amorphous In-Ga-O with In:Ga = 1:5, Ga atom (neighbours O at 1.82, 1.84, 1.85 and 1.87 Å; nearest metal In at 3.11 Å; 2.11 Å from the defect) at an O vacancy (charge +2; the missing O was bonded to 4 Ga; nearest metals Ga at 2.1 Å, Ga at 2.3 Å, Ga at 2.4 Å, Ga at 2.7 Å and Ga at 3.1 Å) | LAK on r²SCAN geometries (remark: such values missed their lab check; a learned potential made the glass; includes a lasting rearrangement of the glass) | gallium-71 quadrupolar coupling C_Q: 21.3 MHz | η (EFG): 0.70
amorphous In-Ga oxide (In:Ga = 2:1), Ga atom (bonded to 4 O; to 5 O without the defect; 2.22 Å from the defect) at an O vacancy (charge 0; the missing O was bonded to 2 In and 2 Ga; nearest metals Ga at 1.6 Å, In at 2.1 Å, Ga at 2.2 Å, In at 2.4 Å and Ga at 3.4 Å) | r²SCAN (remark: such values missed their lab check; a learned potential made the glass; the structure isn't a minimum in HSE06) | gallium-71 quadrupolar coupling C_Q: 35.6 MHz | η (EFG): 0.28
amorphous InGaZnO_x (In/Ga/Zn molar ratio 1/1/4), Ga atom (with a share of the trapped electrons; neighbours O at 1.89, 1.92 and 1.92 Å; nearest metal Zn at 2.57 Å; 1.57 Å from the defect) at an O vacancy (charge 0; the missing O was bonded to 1 In, 1 Ga and 2 Zn; nearest metals Ga at 1.6 Å, Zn at 1.7 Å, In at 2.1 Å, Zn at 2.6 Å and Ga at 3.3 Å) | r²SCAN (remark: such values missed their lab check; a learned potential made the glass) | gallium-71 quadrupolar coupling C_Q: -12.5 MHz | η (EFG): 0.22
amorphous In-Ga oxide (In:Ga = 1:2), Ga atom (bonded to 4 O at 1.83 to 1.91 Å) (the lower in coupling of 2 such), defect-free, quenched sample 3 | r²SCAN (remark: such values missed their lab check; a learned potential made the glass) | gallium-71 quadrupolar coupling C_Q: 18.0 MHz | η (EFG): 0.75
Ga2O3 (amorphous), Ga atom (neighbours O at 1.86, 1.87 and 1.88 Å; H at 1.62 Å; nearest metal Ga at 3.03 Å; 1.62 Å from the defect) at an O vacancy holding two H (charge +2; as one H on metal and a hydroxyl; the missing O was bonded to 3 Ga; nearest metals Ga at 1.7 Å, Ga at 2.1 Å, Ga at 2.9 Å, Ga at 3.3 Å and Ga at 3.4 Å) | r²SCAN (remark: such values missed their lab check; a learned potential made the glass) | gallium-71 quadrupolar coupling C_Q: 10.8 MHz | η (EFG): 0.81
amorphous InGaZnO_x (In/Ga/Zn molar ratio 1/4/1), Ga atom (neighbours O at 1.83, 1.88 and 1.88 Å; H at 1.58 Å; nearest metal Zn at 2.99 Å; 1.58 Å from the defect) at interstitial H (charge -1; as H on metal; nearest metals Ga at 1.6 Å, Ga at 2.1 Å, In at 3.1 Å, Ga at 3.3 Å and Ga at 3.4 Å) | HSE06 on r²SCAN geometries (remark: such values missed their lab check; a learned potential made the glass; usually not the lowest form at this charge; includes a lasting rearrangement of the glass) | gallium-71 quadrupolar coupling C_Q: 21.3 MHz | η (EFG): 0.19
amorphous In-Ga-O with In:Ga = 1:1, Ga atom (bonded to 4 O at 1.83 to 1.88 Å) (the 2nd highest in coupling of 3 such), defect-free, quenched sample 8 | HSE06 on r²SCAN geometries (remark: such values missed their lab check; a learned potential made the glass) | gallium-71 quadrupolar coupling C_Q: 17.6 MHz
amorphous In-Ga-Zn oxide (In:Ga:Zn = 2:3:1), Ga atom (bonded to 4 O; 3.22 Å from the defect) at an O vacancy holding two H (charge 0; as two H on metals; the missing O was bonded to 1 In and 2 Ga; nearest metals Ga at 2.0 Å, In at 2.1 Å, Ga at 2.5 Å, In at 3.0 Å and Ga at 3.4 Å) | LAK on r²SCAN geometries (remark: such values missed their lab check; a learned potential made the glass) | gallium-71 quadrupolar coupling C_Q: -19.8 MHz
amorphous Ga-Zn-O with Ga:Zn = 1:2, Ga atom (bonded to 4 O; 2.62 Å from the defect) at interstitial H (charge +1; as a hydroxyl; nearest metals Zn at 2.4 Å, Zn at 2.4 Å, Zn at 2.4 Å, Ga at 2.6 Å and Zn at 2.8 Å) | LAK on r²SCAN geometries (remark: such values missed their lab check; a learned potential made the glass; includes a lasting rearrangement of the glass) | gallium-71 quadrupolar coupling C_Q: 9.8 MHz
amorphous In-Ga-Zn oxide (In:Ga:Zn = 1:2:1), Ga atom (bonded to 4 O; to 5 O without the defect; 2.20 Å from the defect) at an O vacancy holding one H (charge +1; as H on metal; the missing O was bonded to 1 In and 2 Ga; nearest metals Ga at 1.8 Å, Ga at 2.2 Å, In at 3.3 Å, In at 3.4 Å and Ga at 3.5 Å) | LAK on r²SCAN geometries (remark: such values missed their lab check; a learned potential made the glass) | gallium-71 quadrupolar coupling C_Q: 38.5 MHz
amorphous InGaZnO_x (In/Ga/Zn molar ratio 1/1/2), Ga atom (bonded to 4 O; 2.86 Å from the defect) at interstitial H (charge +1; as a hydroxyl; nearest metals Zn at 2.4 Å, Zn at 2.6 Å, Zn at 2.8 Å, Ga at 2.9 Å and In at 3.0 Å) | r²SCAN (remark: such values missed their lab check; a learned potential made the glass; includes a lasting rearrangement of the glass) | gallium-71 quadrupolar coupling C_Q: 15.1 MHz | η (EFG): 0.71
amorphous Ga-Zn oxide (Ga:Zn = 1:1), Ga atom (bonded to 4 O at 1.84 to 1.88 Å), defect-free, quenched sample 5 | r²SCAN (remark: such values missed their lab check; a learned potential made the glass) | gallium-71 quadrupolar coupling C_Q: 17.5 MHz | η (EFG): 0.20